rhombohedral RbK2SbBr6 (No. 146) by DFT-PBEsol → calculated widest gap near the Fermi level 3.119 eV, calculated gap between filled and empty levels 3.119 eV
rhombohedral KTiS2 (No. 160), neutral vacant S site (site 2 of 2), 28-site supercell, all Δμ = 0 relative to the elemental phases by vdW-DF3-opt1 (remark: doubtful: it includes the strain energy of another functional's geometry) → formation energy 3.81 eV